crystal  functional  total energy change from the initial state [eV]
Si: the Si(001) surface with 1 C, 1 O and 2 H added, and 1 Si removed, structure 89d050  Ours   (PBEsol)  -2.97